PBEsol predicts that the RhCa2F8(001) surface in C2/m, #12 (d_slab = 12.7 Å) (remark: doubtful: two programs disagree under PBEsol) has a spin polarization near the Fermi level of -97.96 %.

rVV10 gives VHf2S4Te2 in C2/m, #12 a spin polarization near the Fermi level of 73.72 %, a Hill shear modulus of 14.49 GPa, a Young's modulus (Voigt–Reuss–Hill average) of 36.91 GPa, a highest spin magnetic moment among all atomic sites of 1.422 μ_B and a Poisson's ratio (Hill) of 0.274.

PBEsol predicts that Ca incorporated on the Mg sublattice (CaMg) in Ce2MgSi2 in P4/mbm, #127 (site fraction 1/6) (remark: doubtful: the average over energy may be far from the value at the Fermi level itself, and can even change the other way) has a spin polarization near the Fermi level of 44.89 %.

rVV10 gives Ca2FeO3Br in P4/nmm (remark: not the ground state; doubtful: differences from other cells or methods may come from unequal k-meshes, smearings or other settings) a spin polarization near the Fermi level of -71.92 %.

HSE06 gives cubic FeBaO3 (remark: doubtful) a spin polarization near the Fermi level of 95.99 %.

r2SCAN gives Hf2Mn3Fe in R-3m a spin polarization near the Fermi level of 24.94 % and a highest spin magnetic moment among all atomic sites of 2.003 μ_B.

r2SCAN predicts that a neutral O monovacancy (v_O) (next to 1 Ga, 1 Mg and 2 V) in GaVMgO4 in Imma, #74 (supercell of 28 atoms) has a spin polarization near the Fermi level of 99.95 %, a net μ_spin per cell of 8 μ_B and a highest spin magnetic moment among all atomic sites of 1.610 μ_B.

r2SCAN+D3(BJ)-ATM gives the (100) surface of La3Cu2Sn2 in Immm (6.6 Å film) (remark: doubtful) a spin polarization near the Fermi level of 29.50 %.

MS-PBEl predicts that Ta incorporated on the Nb sublattice (TaNb) in double perovskite NbEuBa2O6 in I4/m, #87 (site fraction 1/4) has a spin polarization near the Fermi level of 99.99 %, a net μ_spin per cell of 24 μ_B and a highest spin magnetic moment among all atomic sites of 5.996 μ_B.

r2SCAN predicts that SnNiFeO4 in Imma, #74 has a spin polarization near the Fermi level of -94.49 % and a highest spin magnetic moment among all atomic sites of 3.354 μ_B.

LDA predicts that Co2MgO3 in Immm, #71 (remark: not the ground state; doubtful) has a spin polarization near the Fermi level of -74.51 %.

r2SCAN predicts that Pt incorporated on the Ir sublattice (PtIr) in Ir3Fe in Pm-3m, #221 (16.7% Pt substitution) has a spin polarization near the Fermi level of 20.52 % and a net μ_spin per cell of 7.824 μ_B.

r2SCAN+rVV10 predicts that a freestanding sheet of MoZrTi2Te8 in P2/m, #10 (layer count 2) (remark: not the ground state; doubtful) has a spin polarization near the Fermi level of 36.57 %.

r2SCAN predicts that the NiCo2(001) surface in I4_1/amd, #141 (d_slab = 15.5 Å) (remark: doubtful) has a spin polarization near the Fermi level of -63.78 %.

PBEsol predicts that Ca incorporated on the Na sublattice (CaNa) in CrNaF6 in Fm-3m, #225 (site fraction 1/4) has a spin polarization near the Fermi level of 99.74 %, a net μ_spin per cell of 5 μ_B and a highest spin magnetic moment among all atomic sites of 1.119 μ_B.

r2SCAN gives Zn incorporated on the Co sublattice (ZnCo) (site 1 of 3) in Co4IrRu2Ti in C2/m, #12 (site fraction 1/16) a spin polarization near the Fermi level of -28.98 % and a highest spin magnetic moment among all atomic sites of 1.839 μ_B.